First-principles data

SCAN gives the Sn_Al defect in purple plague (AuAl₂) (Fm3̄m) (site fraction 1/16) an average DOS within approximately ±0.4 eV of the Fermi level of 0.266 states/eV per atom.
rVV10 gives the W_Zr defect in NiTi₂ZrSi₄ (Pm) (site fraction 1/4) (remark: doubtful: the average over energy may be far from the value at the Fermi level itself, and can even change the other way) an average DOS within approximately ±0.4 eV of the Fermi level of 0.555 states/eV per atom.
r2SCAN+SOC gives hcp In (P63/mmc) an average DOS within approximately ±0.4 eV of the Fermi level of 0.457 states/eV per atom.
DFT (r2SCAN) predicts that the Si_As defect (site 3 of 3) in Cu₂U₂As₃O (P4/nmm) (doped with 16.7% silicon) has an average DOS within approximately ±0.4 eV of the Fermi level of 0.663 states/eV per atom, a near-E_F spin polarization of 75.82 %, a total spin moment per cell of 8.153 μ_B and a maximum site-projected spin moment of 2.206 μ_B.